compound	space group	case	method	separation between the tantalum atom and each of its 4 nearest phosphorus atoms [angstrom]	force constant k of the Ta–P stretch (4 nearest P atoms) [eV/Å²]
zinc blende BP	F-43m, #216	Ta(B), neutral, 2 unpaired electrons	r²SCAN	2.30	18.3